DFT results

| Crystal | Case | Functional | Remark | Result |
|---|---|---|---|---|
| H3O⁺-assisted Si–O bond scission of Si(OH)3-OH by aqueous H3PO4 | 3 more waters included explicitly, 1 mol dm⁻³ etchant with its components already associated, proceeds associatively | ωB97M-V/SMD//B3LYP-D4 | this method missed its lab check | TS1 electronic energy relative to the free reactants (Si-O bond forms) -0.6 kJ mol⁻¹; electronic energy of INT (adduct) relative to infinitely separated reactants -21.4 kJ mol⁻¹; second-step (Si–O bond scission) transition-state electronic energy relative to the reactants at infinite separation -24.3 kJ mol⁻¹ |
| the aqueous cleavage of the Al-N bond of Al(OH)2(H2O)-NHAl(OH)2(H2O) (a cluster model of AlN) by HF2⁻ with NH4⁺ | 3 further explicit waters, etchant at 1 mol/L, its parts already together, a path on which the metal first binds the new group | ωB97M-V/SMD//B3LYP-D4 | this method missed its lab check; includes the metal's uptake of water; the metal may hold too few waters; forms with a further bridge, which can be much lower, were left out | TS1 electronic energy relative to the free reactants (Al-F bond forms) -96.1 kJ mol⁻¹ |
| oxidative attack of aqueous HO2⁻ on the Ga–As bond of the Ga(OH)2(H2O)–AsH2 cluster model of GaAs | multistep oxidation in 1 M etchant with 3 extra explicit solvent waters | ωB97M-V/SMD//B3LYP-D4 | this method missed its lab check; probably too high, as this functional overestimates saddles with a long O-O bond; includes the metal's uptake of water; the metal may hold too few waters | electronic energy of the first transition state relative to the separated reactants (As-O forms and O-O breaks) -2.9 kJ/mol |